Simulation summary

When the europium magnesium nickel germanide EuMgNi2Ge2 in P-3m1 is calculated with r²SCAN, the total magnetic moment per atom is 0.00 μB per atom.
We ran r²SCAN on the La-In-Ga compound La8In2Ga in Immm and found that its first-neighbor distance r(La–Ga) is 3.11 Å, its La–La nearest-neighbor distance is 3.31 Å and its first-neighbor distance r(La–In) is 3.37 Å.
We ran r²SCAN on ordered Hf0.2Ti0.8Zn in P4/mmm and found that its total magnetic moment per atom is 0.00 μB per atom.
We ran r²SCAN on Mg2Au5Ga in Pbam and found that its avg. Bader charge (Mg) is 1.64 e, its avg. Bader charge (Au) is -0.79 e and its avg. Bader charge (Ga) is 0.65 e.